crystal & symmetry & theory & electron mass (at 20° from the normal to the ab plane) [m_e] & electron mass (at 20° from a) [m_e] & electron mass (along b) [m_e] \\
\hline
monoclinic C$_{12}$H$_{18}$Br$_{2}$ & No. 14 & r2SCAN+rVV10 & 0.73 & 2.8 & 13 \\